First-principles data

lanthanum cobalt nitride (La3Co2N3) [I4/mmm] was studied in r2SCAN, where its largest atomic moment equals 1.44 μB, its magnetisation equals 0.22 T, its size of the spin polarisation at Fermi level equals 48 % and its lead of parallel spins over the best other order equals 5 meV per magnetic atom.
Na2ZnSi2O6 [Fdd2] was studied in r2SCAN, where its formation energy equals -2.55 eV per atom.
Within r2SCAN, lithium silver chloride (Li6AgCl8) [Fm-3m] is found to have a density of 2.63 g/cm³, an energy above competing phases of 22 meV/atom, a cohesive energy of 3.26 eV/atom and a states at Fermi level of 0.28 per eV per atom.
Within HSE06, lanthanum magnesium hydride (LaMg2H7) [P41212] is found to have a computed band gap of 2.25 eV.